Calculated properties

formula  symmetry  system  measured  theory  remark  calculated energy gap [eV]
RbAu2PS4  I222  -  -  DFT-PBEsol  -  1.4
SrSn4Se2S3  Immm  on the lattice of SrPb4Se2S3  -  HISS  -  0.8
YAu2Si2  I4/mmm  +6.75% shear strain between [110] and [001]  -  r²SCAN+SOC  -  0.0
KYSSe  R3m  -  -  evGW0@PBEsol  -  3.6
Ag2PbTiS2Se2  C2  -  -  hybrid DFT (HSE06)  doubtful: it relaxed to a cell whose proportions differ from the given one's by over 8%  1.9
ZrTiSnS6  P3m1  -  -  HSE06+D3(BJ)  -  1.1
In4GaAsSb4  Imm2  +1.2% biaxial strain in the (001) plane  -  DFT-PBEsol  -  0.0
Nb5VMo2  C2  -  -  r²SCAN+rVV10  -  0.0
SiTe2  Ibam  +1.5% biaxial strain in the (001) plane, other dimensions held  -  r²SCANh  -  1.0
wurtzite MgTe  P6_3mc  -  band gap 3.49 eV (β, wurtzite, direct)  r²SCAN0  -  4.3
BaGeAs2O8  C2/m  -1% biaxial strain in the (001) plane  -  SCAN  -  3.8
Al4PAs3  R3m  -  -  GW (G₀W₀@r²SCAN)  -  2.1